{"compound": "SmBi(AsO₄)₂", "space_group": "I-4", "method": "r2SCAN, of the electrons alone, at long wavelengths", "refractive index": 2.081, "birefringence": 0.034}
{"compound": "cubic zirconium oxysulfide", "method": "r2SCAN, of the electrons alone, at long wavelengths", "refractive index": 2.649, "birefringence": 0.000}
{"compound": "HfZrF₈", "space_group": "C2", "method": "r2SCAN, of the electrons alone, at long wavelengths", "refractive index": 1.657, "birefringence": 0.062}
{"compound": "clinopyroxene NaInGe₂O₆", "method": "r2SCAN, of the electrons alone, at long wavelengths", "refractive index": 1.809, "birefringence": 0.007}
{"compound": "MgAl2Se4", "space_group": "R-3m", "method": "r2SCAN, of the electrons alone, at long wavelengths", "refractive index": 2.252, "birefringence": 0.116}
{"compound": "NaMgPO4", "space_group": "P21", "method": "r2SCAN, of the electrons alone, at long wavelengths", "refractive index": 1.512, "birefringence": 0.006}
{"compound": "LaLuSe3", "space_group": "Cmcm", "method": "r2SCAN, of the electrons alone, at long wavelengths", "refractive index": 2.743, "birefringence": 0.073}
{"compound": "TiGeO₄", "space_group": "Cmmm", "method": "r2SCAN, of the electrons alone, at long wavelengths", "refractive index": 2.319, "birefringence": 0.268}
{"compound": "CsTlO₂", "space_group": "R-3m", "method": "r2SCAN, of the electrons alone, at long wavelengths", "refractive index": 1.645, "birefringence": 0.261}
{"compound": "nitratine (NaNO3)", "space_group": "R-3c", "experiment": "refractive index = 1.5 (nitratine, at 589 nm, mean refractive index), size of the birefringence = 0.25 (single crystal, green light, optically negative)", "method": "r2SCAN, of the electrons alone, at long wavelengths", "refractive index": 1.486, "birefringence": 0.219}
{"compound": "germanium dibromide", "space_group": "P-3m1", "method": "r2SCAN, of the electrons alone, at long wavelengths", "refractive index": 2.285, "birefringence": 0.527}
{"compound": "rhombohedral BTO", "space_group": "R3m", "experiment": "BaTiO3 (P4mm): size of the birefringence = 0.097 (single crystal, at 450 nm); BaTiO3 (phase not stated): refractive index = 2.4 (single crystal, at 589 nm, described as isotropic)", "method": "r2SCAN, of the electrons alone, at long wavelengths", "refractive index": 2.292, "birefringence": 0.109}